DFT results

compound, symmetry, case, functional, result
Al₂SeS, "P3m1, #156", using the Ga₂SeS cell parameters, HSE06@PBE, theoretical smallest direct gap 2.875 eV
SnC7, P-43m, -, DFT (PBE), static dielectric constant 8.7
Cu2ClI, R-3m, -, RPBE, formation energy -0.02 eV/atom
InGaN2, P3m1, +1% biaxial strain in the (0001) plane, DFT (PBEsol), lowest optical phonon at the zone centre (negative if imaginary) 106.3 cm⁻¹
PbZnS2, P3m1, -, rev-vdW-DF2, theoretical smallest direct gap 1.498 eV
Li2CrNiO4, Imma, -, PBE+U, largest spin moment on one atom 2.650 μB
B27 titanium monosilicide, -, -, DFT-LDA, density of states within about 0.2 eV of the Fermi level 0.319 states/eV per atom
Cd₆SeTe₅, "Cm, #8", -, DFT (PBEsol), mean electron effective mass 0.05 m_e